Simulation summary

Ga2AsPSe6Te2 in P1 by HLE16 => theoretical band gap E_g 0.81 eV
TlSbF6 in C2/m, +1% biaxial strain in the (001) plane by HSE06 => theoretical band gap E_g 5.37 eV
RbBa2TaO5 in Immm by HSE06 => theoretical band gap E_g 4.79 eV
La3ZnCd2 in P4/mmm by HSE06 => theoretical band gap E_g 0.00 eV
Pb2Ge2STe3 in R3m by HSE06 => theoretical band gap E_g 1.03 eV
CaScPt2Al in I-4m2 by HSE06 => theoretical band gap E_g 0.00 eV
InAl2P2As in I-4m2, at the lattice parameters of GaAl2P2As by B1WC => theoretical band gap E_g 2.12 eV
NbCdCl4 in C2/m by LAK => theoretical band gap E_g 0.00 eV